DFT results

| compound | symmetry | system | functional | result |
|---|---|---|---|---|
| Cr2O4F | C2/c | - | r²SCAN | shear modulus 38 GPa; Young's modulus 92 GPa |
| Co5Ni7 | Cmmm | (061) surface | r²SCAN | γ_surf 2.2 J/m2 |
| GaSiCN | P3m1, trigonal | temperature: 300 | r²SCAN | phonon thermal conductivity along the c axis at 300 K from r2SCAN Boltzmann transport calculations 174.66 W m⁻¹ K⁻¹ |
| ordered HgGa2Ge0.5Si0.5P4 | P-42m, tetragonal | - | HSE06 | volume per atom 21 Å3/atom |
| ordered In0.5Ga0.5P | Pmc21, orthorhombic | temperature: 300 | r2SCAN+rVV10 | phonon thermal conductivity along the c axis at 300 K from r2SCAN Boltzmann transport calculations 47.27 W m⁻¹ K⁻¹ |
| ScNb2C2N | I4/mmm | - | r²SCAN | bulk elastic modulus 270 GPa |
| CaCu2O3 | Cmmm, orthorhombic | - | r2SCAN+U | bulk elastic modulus 120 GPa |
| Y2Mg2Zn15 | R-3m, rhombohedral | - | r²SCAN | volume per atom 16 Å3/atom |
| Ni5O8 | R-3m, rhombohedral | - | Slack's formula on r2SCAN+U's elastic constants | Slack-model lattice thermal conductivity κL at 300 K 9.8 W m⁻¹ K⁻¹ |
| ScZr2B4N | R3m, rhombohedral | spin-orbit: if heavy | phonons alone in r2SCAN, at 300 K | ρph(300 K) from r2SCAN with any SOC correction 11.57 micro-ohm cm; r2SCAN electron mean free path at 300 K, including any spin-orbit correction 26.1 nm |
| Hf2TcB2 | P4/mbm | - | r²SCAN | Fermi velocity (RMS average) 5.85 10⁵ m/s; ωp,a 2.83 eV; plasma frequency along the b axis 2.83 eV; ωp (E ∥ c) 5.59 eV |
| Ti2V3C5 | C2/m, monoclinic | - | r²SCAN | relative spread of the superconducting gap over the Fermi surface (r2SCAN, with any SOC correction) 60 %; clean-limit λL (r2SCAN, SOC-corrected where applicable) 55 nm; ξ0 (clean limit, r2SCAN + any SOC correction) 59 nm; λ⟨ω²⟩ (r2SCAN, with any SOC correction) 1251 meV²; α²F-weighted log-average phonon energy from r2SCAN, including any correction for SOC 34.2 meV |
| Mg6Ti2TaO5N4 | P-3m1 | - | r²SCAN | total magnetic moment per atom 0.0 μB per atom |
| AgCuZnAlS4 | I-4, tetragonal | - | r2SCAN+rVV10 | crystal density 4.16 g/cm^3; energy above the lowest-energy combination of other phases 58 meV/atom; cohesive energy per atom 3.84 eV/atom; DOS(EF) 0.50 per eV per atom |
| La2BeO4 | Pnma, orthorhombic | (101) facet | r²SCAN | γ_surf 0.8 J/m2 |
| Hf2IrCuSn2 | I-42d, tetragonal | temperature: 300 | Boltzmann equation in r2SCAN | BTE-calculated mean phonon thermal conductivity κph at 300 K using the r²SCAN functional 8.97 W m⁻¹ K⁻¹; lowest principal lattice thermal conductivity at 300 K from the phonon Boltzmann equation with r2SCAN force constants 8.76 W m⁻¹ K⁻¹; κL,max/κL,min at 300 K (r2SCAN, BTE) 1.04; mean ratio of phonon line width to phonon frequency at 300 K (DFT-BTE, r2SCAN) 0.54 %; proportion of κL due to wave-like phonon tunnelling at 300 K (Boltzmann equation, r2SCAN) 1.70 % |
| BaBe8As2P4 | I-4m2, tetragonal | - | r2SCAN+rVV10 | formation energy -0.5 eV/atom |
| TlAlTe2 | I4/mcm, tetragonal | - | r2SCAN+rVV10 | bulk elastic modulus 29 GPa |
| Y2HfO5 | C2/c | - | r²SCAN | formation energy -3.8 eV/atom |
| MgTa9MoGa | P3c1 | - | r2SCAN, intrinsic part, bands filled at 300 K | intrinsic spin Hall conductivity calculated with r²SCAN -584 ħ/e S/cm; SHC for spin along the spin-current direction (r2SCAN) 188 ħ/e S/cm |
| Sr3MoO6 | P1, triclinic | - | r²SCAN | volume per atom 14 Å3/atom |
| SrAgSF | P4/nmm | - | r²SCAN | formation energy -2.3 eV/atom |
| Li3Ti8Co3Ni6Sn8 | R3m, rhombohedral | - | r2SCAN+rVV10 | bulk elastic modulus 139 GPa |
| K4Zn2Sn12Ge9 | P42/mmc, tetragonal | - | r²SCAN | formation energy -0.2 eV/atom |